Simulation summary

Al4CuPt2Rh (P4mm, #99) by SOGGA11 => ΔEf -0.82 eV/atom
As2BiGa4P (I-4, #82) by DFT-LDA => ΔEf -0.21 eV/atom
AlB3Bi2P2 (Cmm2, #35) by DFT-LDA => ΔEf 0.37 eV/atom
MoW4Zr (F-43m, #216) by PET-OMAD-S (machine-learned potential) => ΔEf 0.10 eV/atom
In3Ga2P2Bi3 (C2) by PET-MAD-S 1.6 (machine-learned potential) => ΔEf -0.15 eV/atom
C2NZr3 (P-3m1, #164) by rev-vdW-DF2 (remark: doubtful: it includes the strain energy of another functional's geometry) => ΔEf -1.36 eV/atom
ordered Zr1.5Ti1.5C2 (C2, #5) by GGA-PBEsol => ΔEf -0.65 eV/atom
As2BaMg2 (Fddd, #70) by r²SCAN => ΔEf -1.09 eV/atom
BaGa4Zn3 (P4/mmm) by r²SCAN => ΔEf -0.25 eV/atom
CaGa2GePd (I4mm, #107) by optB88-vdW => ΔEf -0.58 eV/atom
SiGeN2O (P21) by MS1 => ΔEf -1.15 eV/atom
AlCdInO4 (Imma, #74) by GGA-PBEsol => ΔEf -1.97 eV/atom
BNa2O4Sc (I-4, #82) by RPA@r²SCAN => ΔEf -2.63 eV/atom
Li4N6Sn2Sr3 (C2/m, #12) by LAK (remark: doubtful: it includes the strain energy of another functional's geometry) => ΔEf -0.54 eV/atom
Ba2Bi2O5 (P4/mmm, #123) by SevenNet-l3i5 (machine-learned potential) => ΔEf -1.85 eV/atom
GeHf2N (P63/mmc, #194) by DFT-LDA => ΔEf -1.41 eV/atom
AgGa4InSe4Te4 (P-42m, #111) by GGA-PBEsol => ΔEf -0.35 eV/atom
Al4CoPtRh2 (R-3m, #166) by PET-OMat-S (machine-learned potential) => ΔEf -0.90 eV/atom
BaCdH6Ru (Cm, #8) by r²SCAN => ΔEf -0.34 eV/atom
PbS2Sn (C2/m, #12) by SOGGA11 => ΔEf -0.39 eV/atom
LiRhSe2 (P-3m1) by MS2 => ΔEf -0.82 eV/atom
Sb3AsN4O4 (P1) by DFT-LDA => ΔEf -0.06 eV/atom
Zr4BiAs3Se4 (Cm) by GGA-PBEsol => ΔEf -1.08 eV/atom
Fe3Pd2Pt (Cmmm, #65) by r²SCAN => ΔEf -0.20 eV/atom